| formula | space group | system | theory | result |
|---|---|---|---|---|
| RhCr3S6 | R-3 | Zn substituting for Cr (site 2 of 2), 1 in 9 | PET-OMat-S (machine-learned potential) | substitution energy 0.98 eV |
| MgLaAgSi₂ | I4̄m2 | - | HSEsol | density of states within about 0.4 eV of the Fermi level 0.326 states/eV per atom |